crystal  space group  case  theory  result
In₄Bi₃Sb  No. 121  -  r2SCAN+rVV10  formation enthalpy -0.08 eV per atom
Rb₂HgP  No. 194  (10-10) surface plane  r2SCAN+rVV10  specific surface energy 0.31 J m⁻²
NiScAlS₄  No. 62  -  r2SCAN+rVV10  formation enthalpy -1.37 eV per atom
MnGaSi  No. 62  -  r2SCAN  calculated band gap E_g 0.61 eV